Computed values

r2SCAN gives hexagonal NbAuAl [P6̄m2] (at the lattice parameters of HfAuAl) a nearest-neighbor distance averaged over all atoms of 2.703 angstrom and a mean distance between the niobium site and the 14 closest atoms of 3.036 angstrom.
LDA predicts that rhombohedral K₃AuS₂ [R3̄c] has a frequency of the highest optical mode at Γ in the computed cell of 354.8 1/cm.
vdW-DF2 gives orthorhombic TiNbRu₃Ga [Amm2] (-3% axial strain in the [001] direction) a volume of 15.7 Å^3/atom.
PBEsol predicts that rock salt lithium bromide [Fm3̄m] has an arithmetic mean of the Voigt and Reuss shear moduli of 19.13 GPa, an aggregate Young's modulus Y (VRH) of 47.04 GPa, an elastic stiffness coefficient c11 of 52.97 GPa, an elastic stiffness coefficient c12 of 17.00 GPa, an elastic stiffness coefficient c44 of 19.94 GPa and a frequency of the highest optical mode at Γ in the computed cell of 205.9 1/cm. Experimentally, LiBr (Fm-3m) has a shear modulus of 15.02 GPa (NaCl structure, polycrystal, 298 K, Voigt-Reuss-Hill average of single-crystal constants, from single-crystal elastic constants), a Young's modulus of 37.67 GPa (NaCl structure, polycrystal, 298 K, Voigt-Reuss-Hill average of single-crystal constants, from single-crystal elastic constants), a C11 of 39.4 GPa (rocksalt), a C12 of 18.7 GPa (295 K) and a C44 of 19.1 GPa (rock salt, single crystal).
PET-OMat-S (machine-learned potential) gives cubic Al₃BN₄ [P4̄3m] (under biaxial strain of -0.5% in the (110) plane) a volume of 9.3 Å^3/atom.
PBEsol gives orthorhombic In₄N₃As [Pmm2] (remark: doubtful) a total EPC strength λ of 0.544 and an electronic mean free path at T = 300 K of 7.579 nm.
mBEEF gives tetragonal ZrHfCN [I4̄m2] a computed band gap of 0.00 eV.
PET-OMAD-S (machine-learned potential) predicts that half-Heusler TiPtGe [F4̄3m] has a longitudinal wave speed cL in a polycrystal of 4.798 km/s, a polycrystalline shear wave velocity of 2.398 km/s and an elastic Debye temperature θD of 309.9 K.